Compound & Space group & Method & Remark & Result & expt. \\
\hline
Ba4Mg2O3N2 & P-3m1 & r²SCAN & - & mean atomic volume 18.8 Å^3/atom & - \\
AgMn3CrSe5 & R3m & r²SCAN & the magnetic order is undecided & maximum magnetic moment on an individual atom 4.31 μ_B; volume magnetization μ0M 0.45 T; magnitude of the spin polarisation of the Fermi-level density of states 99 %; energetic preference for ferromagnetism over the lowest-lying alternative ordering -77 meV per magnetic atom & - \\
La3AgSnS7 & P63 & HSE & - & theoretical direct band gap 3.13 eV; theoretical Eg (with SOC) 2.93 eV; mass per unit volume 5.04 g/cc; decomposition energy (negative if stable) -23 meV atom⁻¹ & density = 5.158 g/cm³ (hexagonal, X-ray density) \\
PbThF6 & Pmma & r²SCAN+rVV10 & - & mean atomic volume 14.3 Å^3/atom & - \\
potassium tin tribromide (KSnBr3) & R3c & DD-RSH-CAM with spin-orbit coupling & - & theoretical DD-RSH-CAM minimum direct gap minus fundamental gap 0.01 eV & - \\
rhombohedral perovskite BiAlO3 & - & r²SCAN+rVV10 & - & total magnetic moment per atom 0.00 μ_B/atom & - \\
YMoBO6 & P21 & r²SCAN+rVV10 & - & mass per unit volume 4.74 g/cc; E_coh 6.58 eV atom⁻¹ & - \\
Be2MnO3 & Cmc21 & HSE & - & theoretical band-gap energy 4.45 eV & - \\